Computed values

compound & space group & method & E_f [eV atom⁻¹] \\
\hline
Lu2O6Se & P321 & DFT-HSE06 & -2.3 \\
cesium iron zinc phosphide (CsFeZnP2) & P21/c & r2SCAN+rVV10 & -0.5 \\
radium molybdenum oxide (Ra3MoO6) & C2/m & DFT-r2SCAN & -2.7 \\
As2O3Se2Sr2 & C2/c & DFT-r2SCAN & -1.8 \\